formula & space group & system & method & remark & result \\
\hline
bare Pt(111) & - & band of the Pt-O stretch of O bonded to Pt and Ru (mixed with the symmetric Pt-O stretch of O bonded to three Pt; 2 modes per cell) at the reacting site after the step RuO4 → RuO3* + O*, 1.1 nm² cell & DFT-PBEsol & such values missed their lab check in r2SCAN+rVV10; the product may have lower forms & harmonic wavenumber (intensity-weighted mean) 444 cm-1 \\
hexagonal La2O3 & P-3m1, no. 164 & C at the La position (C_La), charge +1, at a 4-fold site of O, 4-fold site of O and a 4-fold site of O, C1 symmetry, local vibrational mode: the 4th highest of 6 & DFT-r2SCAN & its lab check passed, but had no case like this; the structure may be metastable in r2SCAN & harmonic wavenumber 839 cm-1; harmonic wavenumber (¹³C in place of ¹²C at the defect's C) 813 cm-1 \\
α-cristobalite SiO2(101) with 4.9 single silanols per nm² & - & loss peak (mostly the O-H stretch of hydrogen-bonded OH bonded to Si; the 3rd highest in wavenumber of 3 such) in the infrared difference spectrum (after less before, reacting groups only, field normal to the surface, 20 cm-1 line width) of the step Si-O-H* + HfCl4 → Si-O-HfCl3* + HCl (earlier: SiCl4 binds at O-H and loses Cl as HCl, then H2O replaces the grafted group's Cl with OH, releasing HCl (three times)), 1.6 nm² cell & r²SCAN+rVV10 & such values missed their lab check in r2SCAN+rVV10; the product may have lower forms & harmonic wavenumber 3420 cm-1 \\
pristine Ir(111) slab & - & band of the C-H stretch of CH3 bonded to N (the lower in wavenumber of 2 such; 3 modes per cell) at the reacting site after the step Ti(NMe2)4 → Ti(NMe2)3* + NMe2*, 1.0 nm² cell & DFT-PBEsol & such values missed their lab check in r2SCAN+rVV10; the product may have lower forms & harmonic wavenumber (intensity-weighted mean) 2766 cm-1 \\
GaN & - & B–vacancy defect pair (B_Ga–Va_Ga), charge -2, C1 symmetry, local vibrational mode: the 4th highest of 5 found about its light atoms, in a phonon gap & DFT-r2SCAN & its lab check passed, but had no case like this; the defect has a further local mode, which wasn't calculated & harmonic wavenumber 445 cm-1; harmonic wavenumber (¹⁰B in place of ¹¹B at the defect's B) 449 cm-1 \\
otherwise H-terminated Ge(110) & - & band of the Ge-H stretch of GeH bonded to three Ge (one mode per cell) beside the reacting site before the step PH3(g) → PH2* + H* (at two bonded surface atoms (bare Ge and bare Ge)), 1.4 nm² cell & DFT-PBEsol & - & harmonic wavenumber 1958 cm-1 \\
AlN(10-10) passivated with one NH2 group on every outermost Al and one H atom on every outermost N & - & band of the wag of NH2 bonded to Al (the lower in wavenumber of 2 such; one mode per cell) at the reacting site after the step N-H* + HfCl4 → N-HfCl3* + HCl, 0.9 nm² cell & rev-vdW-DF2 & the product may have lower forms; less sure, as it couples to atoms that were held & harmonic wavenumber 611 cm-1 \\
(0001) face of beta-Si3N4 carrying 6.0 NH2 sites and 6.0 NH sites per nm² & - & band of the antisymmetric N-B stretch of BH2 bonded to B and N (2 modes per cell) at the reacting site after the step N-H* + B2H6 → N-B2H5* + H2, 1.5 nm² cell & DFT-PBEsol & such values missed their lab check in r2SCAN+rVV10; the product may have lower forms & harmonic wavenumber (intensity-weighted mean) 743 cm-1 \\
bare monoclinic HfO2(-111) & - & band of the rock of CH3 bonded to Si (mixed with the antisymmetric Si-C stretch of CH3 bonded to Si; the 2nd highest in wavenumber of 3 such; 2 modes per cell) at the reacting site after the step SiMe3Cl → SiMe3* + Cl*, 1.3 nm² cell & DFT-PBEsol & such values missed their lab check in r2SCAN+rVV10; the product may have lower forms & harmonic wavenumber (intensity-weighted mean) 731 cm-1 \\
alpha-Al2O3 & R-3c, no. 167 & C–Ge defect pair (C_O–Ge_Al), charge +1, C1 symmetry, local vibrational mode: the only one & HSE06 at r²SCAN's lattice & its lab check passed, but had no case like this; may lie within the host's longitudinal optical band & harmonic wavenumber 921 cm-1 \\
baddeleyite (ZrO2) & - & Ge–N defect pair (Ge_Zr–N_O), charge +1, at a 3-fold site of O, C1 symmetry, local vibrational mode: the only one, mainly a stretch of O-N & HSE06 at r²SCAN's lattice & its lab check passed, but had no case like this & harmonic wavenumber 925 cm-1 \\
amorphous InGaZnO4 surface model (OH coverage = 6.9 nm⁻²) & - & band of the Zr-O stretch of OH bonded to In and Zr (one mode per cell) at the reacting site before the step O-ZrCl3* + H2O → O-ZrCl2(OH)* + HCl (earlier: ZrCl4 binds at O-H and loses Cl as HCl), 1.2 nm² cell & r²SCAN+rVV10 & such values missed their lab check in r2SCAN+rVV10; one small patch, and a learned potential made the glass; other bonds also changed, which the equation doesn't show; less sure, as it couples to atoms that were held & harmonic wavenumber 586 cm-1; harmonic wavenumber with D in place of H 576 cm-1 \\
bixbyite In2O3 & Ia-3 & Si on In's site next to interstitial O, charge -1, C1 symmetry, local vibrational mode: the 6th highest of 6 found about its light atoms & DFT-r2SCAN & its lab check passed, but had no case like this; further local modes may be missing; may lie within the host's longitudinal optical band & harmonic wavenumber 650 cm-1; harmonic wavenumber (³⁰Si in place of ²⁸Si at the defect's Si) 649 cm-1; harmonic wavenumber (¹⁸O in place of ¹⁶O at the defect's O) 644 cm-1; harmonic wavenumber (¹⁸O in place of ¹⁶O at an O 2.48 Å from the defect's O) 639 cm-1 \\
ZrHfO4 & Pc, no. 7 & C–Sc defect pair (C_O–Sc_Hf), polar orthorhombic phase, Hf and Zr in alternate (001) planes, charge +1, at a 3-fold site of O, C1 symmetry, local vibrational mode: the only one, mainly a stretch of O-C & HSE06 at r²SCAN's lattice & its lab check passed, but had no case like this; the structure may be metastable in r2SCAN; the ground state's spin is unsure & harmonic wavenumber (96-site cell, one k-point) 1007 cm-1 \\
otherwise H-covered Si(001)-2×1 & - & band of the Ge-B stretch of BH2 bonded to Ge and Si (mixed with the wag of BH2 bonded to Ge and Si; bend of SiH bonded to B and two Si; the higher in wavenumber of 2 such; one mode per cell) at the reacting site after the step BH3(g) → BH2* + H* (at the two atoms of one dimer (bare Si and bare Ge)), 2.4 nm² cell & r²SCAN+rVV10 & other bonds also changed, which the equation doesn't show; the product may have lower forms & harmonic wavenumber 607 cm-1 \\
pristine Ru(0001) slab & - & band of the Ta-Cl stretch of Cl bonded to Ta (one mode per cell) at the reacting site after the step TaCl5 → TaCl4* + Cl*, 1.0 nm² cell & rev-vdW-DF2 & such values missed their lab check in r2SCAN+rVV10; the product may have lower forms & harmonic wavenumber 360 cm-1 \\
pristine Mo(110) slab & - & band of the umbrella of CH3 bonded to Al and Mo (one mode per cell) at the reacting site after the step AlMe3 → AlMe2* + Me*, 1.1 nm² cell & rev-vdW-DF2 & such values missed their lab check in r2SCAN+rVV10; the product may have lower forms & harmonic wavenumber 1191 cm-1 \\
4H-SiC & - & Ga–Mg defect pair (Ga_Si–Mg_Si), 4H polytype, charge 0, Cs symmetry, local vibrational mode: the 3rd highest of 3, mostly of atoms other than the defect's Mg, in a phonon gap & PBEsol at r²SCAN's lattice & its lab check passed, but had no case like this & harmonic wavenumber 636 cm-1 \\